DFT results

Compound, System, Method, Remark, Result
C replacing O near the amorphous SiO2/amorphous InGaZnO4 interface (structural model 2), "a-InGaZnO4 side of interface 1, d = 2.0 Å", TASK, one site in one model; a metastable level in HSE06; the glass itself may hold the carrier; a nearby site is lower; a lower state of another sort isn't counted; includes a wider rearrangement of the stack; an unsure charge correction; the same calculation in HSE06 missed its lab check, Fermi level above the amorphous InGaZnO4 VBM at which charge states +3 and +2 have equal formation energy 2.20 eV
oxygen vacancy near the a-HfO2/a-InGaZnO4 interface, "a-InGaZnO4 side, 6.3 Å from interface 1, local coordination 2 Ga + 1 In", r2SCAN meta-GGA, one site in one model; one charge is only metastable; the glass itself may hold the carrier; a nearby site is lower; a lower state of another sort isn't counted; includes a wider rearrangement of the stack; not converged with the cell's size; a lower structure may be missing; the same calculation in HSE06 missed its lab check, Fermi level above the amorphous InGaZnO4 VBM at which charge states +2 and 0 have equal formation energy 1.52 eV
an O vacancy near the interface of amorphous Al2O3 on amorphous InGaZnO4, "4.2 Å into the amorphous Al2O3 from interface 2, at a site bonded to 3 Al", HISS, one site in one model; one charge is only metastable; not converged with the cell's size; the same calculation in HSE06 missed its lab check, Fermi level above the amorphous InGaZnO4 VBM at which charge states +1 and 0 have equal formation energy 4.66 eV